Simulation summary

Q: What does r2SCAN meta-GGA give for o-silicon monophosphide (remark: signs depend on the cell's orientation)?
A: The second-order nonlinear coefficient d33 is 0.03 pm/V.

Q: What does r²SCAN + spin-orbit coupling give for Mn2 Ru1 Te6 in P-31m?
A: The magnetic anisotropy energy density is -4.20 MJ/m³ and the MCA energy is -3.0 meV per magnetic atom.